Task: estimate the SG4 result for Be1 Cd3 Se1 Te3 (Cm, No. 8).
Answer: heat of formation -0.33 eV/atom